Formula & Case & Theory & Remark & Quadrupole coupling C_Q of ⁶⁷Zn [MHz] \\
\hline
a-InGaZnO$_{4}$ (cooling rate 270 K/ps) & Zn atom (bonded to 4 O; 3.84 Å from the defect) at an O vacancy (charge +2; the missing O was bonded to 2 In and 1 Zn; nearest metals Zn at 2.0 Å, In at 2.5 Å, In at 2.6 Å, Zn at 2.8 Å and Zn at 3.0 Å) & LAK on r²SCAN geometries & such values missed their lab check; a learned potential made the glass; includes a lasting rearrangement of the glass & -27.7 \\